r2SCAN gives cubic intermetallic ScIrCoGa (F-43m) an incompressibility of 186 GPa.

PBEsol predicts that monoclinic Al₂SeSTe (Cc) has an incompressibility of 26 GPa.